First-principles data

crystal  space group  functional  interband ε$_2$ at 3 eV  interband ε$_2$ at 5 eV
Rh2TaSn  I4/mmm  r2SCAN  21  13